Calculated properties

- Na2BeO2 in I-42d, (101) surface: r2SCAN surface formation energy 0.29 J m⁻²